OCHC(O)O/Cu(111); rev-vdW-DF2; shortest bond from adsorbate O to surface Cu: 1.99 Å; longest O-C bond length within the adsorbate: 1.27 Å; C-H bond length within the adsorbate: 1.11 Å; C-C bond length within the adsorbate: 1.54 Å